compound	space group	theory	result
Hf₂ZrC₃	P3̄m1	WC	near-Fermi-level density of states (DOS, window half-width ≈ 0.2 eV) 0.144 states/eV per atom
TaSbO5	I4mm	GGA-PBE	atomic volume 19.2 A^3/atom